With TASK, we obtain for an O vacancy with added H near the interface of orthorhombic Hf0.5Zr0.5O2(100) on amorphous SiO2 (1.8 Å into the orthorhombic Hf0.5Zr0.5O2 from interface 2) (remark: one site in one model; a metastable level in HSE06; the passivant doesn't stay bonded at the defect; its depth differs with its charge; the same calculation in HSE06 missed its lab check) a position of the +3/+2 level above the valence-band top of orthorhombic Hf₀.₅Zr₀.₅O₂ of 3.17 eV and a position of the +2/+1 level above the valence-band top of orthorhombic Hf₀.₅Zr₀.₅O₂ of 1.83 eV.

With TASK, we obtain for an O-vacancy–2H complex near the interface of an orthorhombic Hf₀.₅Zr₀.₅O₂(100) layer on amorphous Al₂O₃ (at a depth of 0.7 Å in amorphous Al₂O₃ from interface 1) (remark: one site in one model; a metastable level in HSE06; the same calculation in HSE06 missed its lab check) a position of the +2/+1 level above the valence-band top of orthorhombic Hf₀.₅Zr₀.₅O₂ of 4.67 eV and a position of the +1/0 level above the valence-band top of orthorhombic Hf₀.₅Zr₀.₅O₂ of 1.79 eV.